Formula  Symmetry  System  Theory  Remark  Result
GeHf₂  I4/mcm  -  r²SCAN  without LO-TO splitting  highest-frequency Γ mode without LO–TO splitting 248 cm^-1
Li₂RuSc₃  P4/mmm  -  PET-OMat-S (machine-learned potential)  -  maximum zone-centre phonon frequency ω_max of the modelled cell 330.4 cm^-1
CoPt₃  C2/m  -  MEAM (force field)  -  bulk modulus B0 258 GPa
Ba₄Cd  I4/m  -  PBEsol  without LO-TO splitting  highest-frequency Γ mode without LO–TO splitting 88 cm^-1
AgPtTaZn  I4̄m2  -  HSE06  doubtful: it relaxed to a cell whose proportions differ from the given one's by over 8%; without LO-TO splitting  highest-frequency Γ mode without LO–TO splitting 161 cm^-1
FrCsAgTlCl6  F-43m  -  PET-MAD-S 1.6 (machine-learned potential)  without LO-TO splitting  highest-frequency Γ mode without LO–TO splitting 231 cm^-1
CdHfN₂  R3̄m  under biaxial strain of -1.6% in the (0001) plane  PBEsol  -  V/N 12 Å3/atom
RuSn  Pm-3m  -  PBEsol+DMFT  -  maximum dynamically screened moment of a d shell in the paramagnetic state 0.062 Bohr magnetons; largest instantaneous d-shell moment m_inst 1.430 Bohr magnetons; effective mass enhancement 1.145